IrTaO4 in I41md
functional: r²SCAN+rVV10
net moment: 0.0 μB per atom

SnHg3Li3 in R3m
functional: r²SCAN+rVV10
net moment: 0.0 μB per atom

Cu5Pt2Mn in Pbam
functional: r²SCAN
net moment: 0.0 μB per atom

PdNa2S2 in Cmc2_1
functional: HSE06+D3
net moment: 0.0 μB per atom